First-principles data

10 µm of 2H-BP, doped to 1e16 cm⁻³ by GGA-PBEsol -> energy above the binaries 7.2 meV per atom
20-µm-thick diamond-cubic carbon drift layer doped at 2×10¹⁵ cm⁻³ by GGA-PBEsol -> energy above the binaries 0.0 meV per atom